Calculated properties

Crystal  Space group  Method  Hole mass along an axis tilted 21° from [11̄0] [m₀]  Hole mass along an axis tilted 13° from [110] [m₀]
C₁₀H₁₆Cl₄N₆Pd  P1̄, No. 2  r2SCAN+rVV10  3.1  4.3